Calculated properties

formula, symmetry, case, method, remark, "adsorption energy per H atom relative to ½ H2 (negative = bound, no ZPE) [eV]"
RuAl, Pm-3m, "free-standing 1.12 nm thick (111) film, 13 atomic layers, both faces Al-terminated, with 6.5 H atoms/nm² adsorbed in an ordered layer on the top face", r2SCAN, not checked against measurements, -0.91
NiSi, Pnma, "free-standing 1.17 nm thick (010) film, 7 atomic layers, with 3.5 H atoms/nm² adsorbed in an ordered layer on the top face", PBEsol on rescaled r2SCAN geometries, not checked against measurements, -0.46
Mo, "Im-3m, cubic", "free-standing (110) nanofilm (thickness 2.9 nm), 13 atomic layers, with 7.1 H atoms/nm² adsorbed in an ordered layer on the top face", r2SCAN, not checked against measurements, -0.81